DFT results

Task: estimate the DD-r²SCAN + one-dimensional multiphonon theory with HSE06 coupling result for a Zr-for-Al substitution (Zr$_{\mathrm{Al}}$) in aluminum nitride (total spin moment of 1 μB in the 0 charge state and 2 μB in the -1 charge state) (remark: depends on where the coupling is taken; such values missed their lab check badly, and real capture can be far faster).
Answer: electron capture cross-section σ$_n$ at room temperature via direct multiphonon emission, defect charge q = 0 before capture 9e-18 cm²

Q: What does DD-r²SCAN + one-dimensional multiphonon theory with HSE06 coupling give for a F-for-C substitution (F$_{\mathrm{C}}$) in 4H-silicon carbide (space group P6$_3$mc, hexagonal) (at the k site of the C sublattice, magnetization 0 μB (charge state +3) and 1 μB (charge state +2), metastable geometry in charge state +3) (remark: one charge is never the lowest (negative U); the repulsion is overstated; such values missed their lab check badly, and real capture can be far faster)?
A: The direct NMP hole capture cross section, 300 K, charge state +2 is 2.7e-21 cm².